First-principles data

Compound & Symmetry & Case & Functional & Remark & Result \\
\hline
intermetallic ScAuIn₅ & P4/mmm & - & hybrid DFT (HSE06) & - & density of states N(E) averaged over approximately EF ± 0.4 eV 0.375 states/eV per atom \\
Ga₃PAs₂ & C222₁ & (110) surface, film 10.6 angstroms in thickness & DFT (r2SCAN) & - & calculated direct band gap 1.252 eV \\
intermetallic Hf₂AgPdCu₂ & I4/mmm & - & DFT-PBEsol & - & V/N 16.0 Å^3/atom \\
zirconium palladium nickel arsenide Zr₃Pd₃NiAs₄ & Pm & - & DFT (r2SCAN) & - & lattice parameter along the a axis 6.625 angstrom; lattice parameter b 3.903 angstrom; c 7.526 angstrom \\
MgLaNO & Pca2₁ & Ga_Mg, 1 out of 8 & MACE-MPA-0 (machine-learned potential) & - & substitutional energy 1.79 eV \\
Cu2Al & Cmcm & - & MACE-MPA-0 (machine-learned potential) & - & V/N 12.7 Å^3/atom \\
lanthanum rhodium germanide LaRh₆Ge₄ & P6̄m2 & - & hybrid DFT (HSE06) & - & density of states N(E) averaged over approximately EF ± 0.4 eV 0.278 states/eV per atom \\
indium aluminum antimonide In₅Al₃Sb₈ & Cm & neutral V_In (site 4 of 5), 48-atom host supercell & DFT (LDA) & doubtful & total spin moment ms of the cell 0.000 μB; maximum spin magnetic moment on a single atom 0.000 μB \\
hafnium zirconium titanium selenide Hf₂Zr₂TiSe₁₀ & Cm & free-standing 2D crystal, 2L & rev-vdW-DF2 & - & calculated direct band gap 0.211 eV \\
radium magnesium fluoride Ra₂MgF₆ & I4/mmm & (100) surface, film 6.1 angstroms in thickness & HSE12 & - & calculated direct band gap 7.979 eV \\
zinc oxide (ZnO) & P3m1 & Ga_Zn (site 6 of 6), 1 out of 18 & DFT-PBEsol & - & substitutional energy -0.35 eV \\
yttrium rhodium silicide Y₂RhSi₂ & C2/m & Pt_Rh, 1 out of 6 & HISS & - & density of states N(E) averaged over approximately EF ± 0.4 eV 0.335 states/eV per atom \\